Calculated properties

1. tungsten selenide (WSe₃) (space group P4/ncc): GFN1-xTB (tight binding) (remark: doubtful: it relaxed to a cell whose proportions differ from the given one's by over 8%) hole mass (harmonic mean over directions) 0.963 m_e